Calculated properties

| Compound | Symmetry | Functional | Result |
|---|---|---|---|
| FePtP | P4/nmm, no. 129 | r²SCAN | mean Bader atomic volume of iron 9.4 Å^3; mean Bader atomic volume of platinum 17.3 Å^3; mean Bader atomic volume of phosphorus 12.6 Å^3 |
| C9H6O4 | P21/c, no. 14 | r2SCAN+rVV10 | mean Bader atomic volume of carbon 8.3 Å^3; mean Bader atomic volume of hydrogen 6.2 Å^3; mean Bader atomic volume of oxygen 15.4 Å^3 |
| Y2GaGe | Amm2, no. 38 | r²SCAN | principal component of the electric field gradient at the gallium site -5.54 ×10²¹ V/m²; Ga-site field-gradient asymmetry parameter 0.82; magnitude of the Ga quadrupole coupling constant 22.9 MHz; Ga NQR frequency ν_NQR (highest line) 12.7 MHz; principal component of the electric field gradient at the germanium site -5.66 ×10²¹ V/m²; Ge-site field-gradient asymmetry parameter 0.26 |
| Y3Al2Ge4 | P-1, no. 2 | r²SCAN | plasma frequency 3.22 eV; root-mean-square Fermi velocity 4.59 ×10⁵ m/s; figure of merit ρ_0λ 23.8 ×10⁻¹⁶ Ω m²; smallest intraband plasma frequency 2.58 eV; plasma frequency along the direction where it is highest 3.90 eV; product of resistivity and electron mean free path along the most favourable axis 16.9 ×10⁻¹⁶ Ω m² |
| LaNi3Pt2 | P6/mmm, no. 191 | r²SCAN | absorption cross section per particle volume (C_abs/V) for a small sphere immersed in water, 400 to 700 nm 16 μm²/μm³; absorption cross section per particle volume (C_abs/V) for a small sphere immersed in water, 700 to 1350 nm 4.0 μm²/μm³ |
| La2IrAl8 | P4/mmm, no. 123 | r²SCAN | mean Bader atomic volume of lanthanum 21.9 Å^3; mean Bader atomic volume of iridium 41.9 Å^3; mean Bader atomic volume of aluminum 17.1 Å^3 |
| CsCuPdF5 | Imma | HSE06 | calculated bandgap 2.6 eV |
| YAu2Bi | Fm-3m, no. 225 | r²SCAN | formation energy from the elements -0.6 eV per atom |
| Sr2MnPtO6 | I4/m | r2SCAN+U | net spin moment 0.3 Bohr magnetons per atom |
| beta-LiAsSe2 | - | r²SCAN | second-order elastic constant C11 46.9 GPa; second-order elastic constant C12 8.0 GPa; second-order elastic constant C13 13.7 GPa; second-order elastic constant C22 49.9 GPa; second-order elastic constant C23 8.7 GPa; second-order elastic constant C33 47.0 GPa |
| Pa2CoC2 | I4/mmm, no. 139 | r²SCAN | imaginary dielectric function ε_2 (interband only) at 0.5 eV 32; imaginary dielectric function ε_2 (interband only) at 0.75 eV 24; imaginary dielectric function ε_2 (interband only) at 1 eV 26; imaginary dielectric function ε_2 (interband only) at 1.25 eV 18; imaginary dielectric function ε_2 (interband only) at 1.5 eV 17; imaginary dielectric function ε_2 (interband only) at 2 eV 18 |
| Y2Pd4AuGe3 | P-4m2, no. 115 | r²SCAN | minimum Pd–Ge interatomic distance 2.38 angstrom; minimum Pd–Au interatomic distance 2.69 angstrom; minimum Y–Pd interatomic distance 3.07 angstrom |